DFT results

one Ge atom adsorbed on Si(111) with each topmost Si atom capped by a single Cl | r2SCAN+rVV10 (remark: may depend on the cell and k-mesh) | distance to the closest Cl atom at the transition state for the easiest surface hop 2.45 angstrom | elevation above the unadsorbed surface's outermost atom at the activated state of the easiest hop 1.26 angstrom | abs(μ_spin) on the adatom (Hirshfeld, easiest-hop saddle) 0.76 μ_B